Calculated properties

Q: What does DD-RSH-CAM give for gadolinium substituting for zirconium in orthorhombic HZO (space group Cmmm) (remark: a lower state may be missing; this method missed its lab check on levels)?
A: The emission width at 300 K (electron capture at charge 0) is 0.75 eV.

Task: estimate the HSE06 result for antimony substituting for selenium in zinc-blende ZnSe (remark: not checked against measurements).
Answer: emission width at 300 K (electron capture at charge 0) 0.35 eV

Task: estimate the HSE06 result for copper substituting for titanium in rutile titanium dioxide (space group P4_2/mnm) (remark: this method missed its lab check on levels).
Answer: emission width at 300 K (electron capture at charge -1) 0.64 eV

Q: What does HSE06 give for molybdenum substituting for tantalum in LiNbO3-type lithium tantalate (remark: a less sure level)?
A: The emission width at 300 K (hole capture at charge 0) is 0.74 eV.

Task: estimate the DD-RSH-CAM result for sodium substituting for aluminum in YAG (YAG) (space group Ia-3d) (Wyckoff 16a site, 6-fold coordinated by O, mean neighbour distance 1.92 Å) (remark: a lower state may be missing; a charge may not be stable).
Answer: emission width at 300 K (electron capture at charge -1) 0.79 eV

Q: What does DD-RSH-CAM give for hafnium substituting for silicon in beta-silicon nitride?
A: The emission width at 300 K (hole capture at charge -1) is 0.76 eV.

Task: estimate the HSE06 result for an interstitial tungsten atom in tetragonal lead titanate (remark: a lower state may be missing; an unsure finite-size correction; the guest may have taken a host atom's site; this method missed its lab check on levels).
Answer: emission width at 300 K (hole capture at charge +5) 0.65 eV

Task: estimate the HSE06 result for an interstitial chromium atom in rhombohedral bismuth telluride (remark: a lower state may be missing; this method missed its lab check on levels).
Answer: emission width at 300 K (hole capture at charge +1) 0.22 eV

Q: What does DD-RSH-CAM give for an interstitial tungsten atom in cubic boron arsenide (space group F-43m) (remark: a lower state may be missing; this method missed its lab check on levels)?
A: The emission width at 300 K (electron capture at charge +1) is 0.20 eV.

Task: estimate the HSE06 result for Cd on Si's site in 3C-SiC (space group F-43m).
Answer: emission width at 300 K (electron capture at charge 0) 0.35 eV

Task: estimate the DD-RSH-CAM result for boron substituting for nitrogen in monoclinic GaAl7N8 (space group Cm) (chemically ordered alloy, 4b position with a first shell of 3 Al and 1 Ga at a mean radius of 1.90 Å).
Answer: emission width at 300 K (hole capture at charge -1) 0.58 eV

Task: estimate the HSE06 result for W on Nb's site in B-Nb2O5 (space group C2/c) (remark: a lower state may be missing).
Answer: emission width at 300 K (hole capture at charge 0) 0.69 eV

Q: What does DD-RSH-CAM give for lithium substituting for tungsten in 2H-tungsten diselenide (remark: a lower state may be missing)?
A: The emission width at 300 K (hole capture at charge -2) is 0.17 eV.

Q: What does HSE06 give for an interstitial potassium atom in ferroelectric orthorhombic zirconia (remark: a lower state may be missing; the carriers may be the host's own; this method missed its lab check on levels)?
A: The emission width at 300 K (hole capture at charge 0) is 0.69 eV.

Task: estimate the HSE06 result for carbon substituting for sulfur in molybdenite (molybdenum disulfide) (space group P6_3/mmc).
Answer: emission width at 300 K (electron capture at charge 0) 0.20 eV

Q: What does HSE06 give for an interstitial titanium atom in cubic zinc telluride (remark: a lower state may be missing; this method missed its lab check on levels)?
A: The emission width at 300 K (electron capture at charge +2) is 0.21 eV.

Task: estimate the HSE06 result for lanthanum substituting for lead in rhombohedral PZT 50/50 (space group R3m) (Wyckoff 3a site, 9-fold coordinated by O, mean neighbour distance 2.77 Å) (remark: a lower state may be missing; this method missed its lab check on levels).
Answer: emission width at 300 K (hole capture at charge 0) 0.60 eV

Task: estimate the DD-RSH-CAM result for Mo on Ga's site in β-Ga2O3 (space group C2/m) (on the 4i site with 4 O neighbours at a mean 1.85 Å).
Answer: emission width at 300 K (electron capture at charge +3) 0.82 eV

Q: What does HSE06 give for interstitial W in CaF2 (space group Fm-3m) (remark: a lower state may be missing; this method missed its lab check on levels)?
A: The emission width at 300 K (hole capture at charge +2) is 0.70 eV.

Task: estimate the HSE06 result for Zn on Al's site in wurtzite AlN (space group P63mc) (remark: a lower state may be missing; not checked against measurements).
Answer: emission width at 300 K (electron capture at charge 0) 0.54 eV

Q: What does HSE06 give for ruthenium substituting for titanium in cubic perovskite strontium titanate?
A: The emission width at 300 K (hole capture at charge 0) is 0.66 eV.

Task: estimate the DD-RSH-CAM result for Nb on Ga's site in wurtzite GaN (space group P63mc).
Answer: emission width at 300 K (hole capture at charge +1) 0.59 eV

Task: estimate the DD-RSH-CAM result for phosphorus substituting for aluminum in monoclinic ScAl7N8 (space group Cm) (ordered compound, not a random alloy, Wyckoff site 2a, 4 × N at d_avg = 1.91 Å) (remark: a charge may not be stable).
Answer: emission width at 300 K (hole capture at charge -1) 0.78 eV

Q: What does DD-RSH-CAM give for an interstitial arsenic atom in rutile magnesium fluoride (space group P4_2/mnm) (remark: a lower state may be missing; this method missed its lab check on levels)?
A: The emission width at 300 K (electron capture at charge +3) is 1.19 eV.